Compound  Space group  System  Theory  Remark  Surface formation energy [J/m²]
rutile MgF<sub>2</sub>  No. 136  (0 0 1) face, 4.5 Å film  DFT (r2SCAN)  -  1.28
Ni<sub>4</sub>As<sub>3</sub>Bi  No. 44  (1 0 0) face, 9.2 Å film  DFT (r2SCAN)  doubtful: it includes the strain energy of another functional's geometry  0.80